Simulation summary

In2O3 in the amorphous state, In atom (bonded to 5 O at 2.02 to 2.29 Å), defect-free, quenched sample 3 by r2SCAN with semicore states (remark: such values missed their lab check, which had only other elements; a learned potential made the glass) → ¹¹⁵In quadrupolar coupling constant C_Q 340 MHz
AlMe3 adsorbed on α-cristobalite SiO2(101) with 4.9 Si-CH3 per nm², coverage 0.61 per nm², intact by r2SCAN+rVV10 → substrate deformation energy E_def,sub 0.04 eV, ΔE_def of the adsorbate 0.02 eV, adsorbate-surface interaction energy E_int at the adsorbed geometry -0.48 eV, nonlocal dispersion contribution to the adsorption energy -0.26 eV
gas-phase reaction Co(acac)(C2H4)2 → Co(C2H4)2 + acac, acac: acetylacetonato by r2SCAN-D4//PBE0-D3(BJ) (remark: not checked against measurements; a ground state's spin is unsure) → ΔH_diss(298 K) of the bond 330.5 kJ mol⁻¹
the reaction SiH2I2* → SiH2I* + I* on Cu(111) by r2SCAN+rVV10//rev-vdW-DF2 (remark: the same calculation in rev-vdW-DF2 missed its lab check; an adsorbate has partly split; it probably has a faster way to split) → activation energy (E_a) relative to the adsorbed reactant state 0.04 eV
reactant complex (RC) of the protolysis NiCl2(g) + HCOOH(g) → Ni(HCOO)Cl(g) + HCl(g), triplet by ωB97M-V//ωB97X-D3(BJ) (remark: not checked against measurements) → H − H(separated reactants) at 298 K -100.8 kJ mol⁻¹
the gas-phase ligand exchange RhCl(CO)2 + Al(N(CH3)2)3 → Rh(N(CH3)2)(CO)2 + Al(N(CH3)2)2Cl by ωB97X-D3(BJ) → ΔS_rxn at 298 K and 1 bar 10.9 J/(mol K), ΣZPE(products) − ΣZPE(reactants) 0.3 kJ mol⁻¹
perovskite-type LaScO3, (001) film at -2% biaxial strain, space group P21/m by r2SCAN+rVV10 (remark: not checked against measurements) → average length of the bonds to lanthanum 2.506 Å, length of the shortest bond to any lanthanum atom 2.358 Å, effective number of nearest neighbors around La 6.7, max. La displacement from ideal site 0.26 Å, average length of the bonds to scandium 2.080 Å, length of the shortest bond to any scandium atom 2.054 Å
the reaction Ti(NH2)Cl2* → Ti(NH2)Cl* + Cl* on N/Ti-terminated TiN(100) by rev-vdW-DF2 → d(Ti–Cl) at the transition state for the bond being cleaved 3.50 Å, TS imaginary mode frequency with a frozen slab (absolute value) 63 cm⁻¹, Bader charge on the adsorbate in the transition state (net) -0.64 e, ΔE_ZPE‡ for the forward reaction -0.01 eV
gas-phase reaction Zr(NHtBu)(OMe)3 → Zr(OMe)3 + NHtBu by ωB97M(2)//PBE0-D3(BJ) (remark: not checked against measurements) → ΔH_diss(298 K) of the bond 388.5 kJ mol⁻¹
atomic N adsorbed on bare wurtzite ZnO(10-10), coverage 0.75 per nm² by r2SCAN+rVV10 (remark: a bond of the surface opens) → substrate deformation energy E_def,sub 4.04 eV, adsorbate-surface interaction energy E_int at the adsorbed geometry -5.90 eV, nonlocal dispersion contribution to the adsorption energy -0.09 eV, ZPE change on adsorption 0.10 eV, highest-frequency harmonic mode of the adsorbate 1125 cm⁻¹
the gas-phase dissociation CF2=CH⁺ → CF2⁺ + CH, parent molecule: 2,2-difluorovinyl radical by ωB97M-V//ωB97X-D3(BJ) (remark: not checked against measurements; a ground state's spin is unsure) → D(0 K) 6.10 eV
bare C54-TiSi2(001), N atom (bonded to 3 Si) of intact adsorbed trisilylamine, coverage 0.64 per nm² by RPBE ΔSCF on r2SCAN+rVV10 geometries (remark: not checked against measurements; the thin slab distorts; the surface is metastable, as it has a lower form; at best metastable, as a reacted form is lower; a bond of the surface opens) → work-function-corrected N 1s binding energy shift vs. N with 3 bonded Si neighbours in SiH3(NSi2H6) vapour (Φ of the adsorbate-free surface added) -2.24 eV
cubic SiC (3C, F-43m) doped with 7.6×10²⁰ cm⁻³ Sb (1.56% of the Si sites), periodic array of neutral dopants, at the undoped r2SCAN lattice, no spin-orbit coupling by LAK on r2SCAN geometries (remark: the same calculation in HSE06 missed its lab check) → E_F relative to the VB edge 2.503 eV, m*_opt (electrons) 0.352 m_e, bare plasma frequency ω_p 1.72 eV
gas-phase dissociative ionization e⁻ + MeCp → C5H4 (SMILES [C]1C=CC=C1) + CH3⁺ + 2 e⁻, parent molecule: methylcyclopentadienyl radical by B2GP-PLYP-D3(BJ)//ωB97X-D3(BJ) (remark: not checked against measurements) → thermodynamic threshold (T = 0 K) 14.23 eV
RhCl3 adsorbate on Rh(211) by rev-vdW-DF2 (remark: this method missed its lab check; some starts fell apart, so it may be short-lived) → adsorption energy E_ads (negative = bound) -6.21 eV, reaction energy of formation from solid rhodium, gaseous HCl and gaseous H2 -3.56 eV
isolated neutral Na–Al atom pair, lowest electronic state found, spin-unrestricted by scalar-relativistic r2SCAN → N_α − N_β at R = 2.4 Å 2, N_α − N_β at R = 2.6 Å 2